Computed values

| Formula | Symmetry | Functional | Mean absorption of a small sphere in water from 700 to 1350 nm [μm² per μm³] | Mean absorption of a small sphere in water from 400 to 700 nm [μm² per μm³] |
|---|---|---|---|---|
| La3BiO4 | P4/mmm, #123 | r²SCAN | 25.3 | 11.3 |